| Compound | Space group | Case | Method | Surface energy [J/m²] |
|---|---|---|---|---|
| Mg2ScSn3 | Cmmm | (100) surface, 4.5 Å film | MACE-MPA-0 (machine-learned potential) | 0.64 |
| Nb$_{2}$Al$_{3}$(100) surface | C2/m | thickness t = 3.5 Å | PBEsol | 2.06 |
| Mg4Ag5Zn | P4/mmm | (110) surface, 6.9 Å film | PBEsol | 0.96 |
| Hf$_{2}$InC(11$\bar{2}$0) surface | R3m | thickness t = 4.9 Å | PBEsol | 2.33 |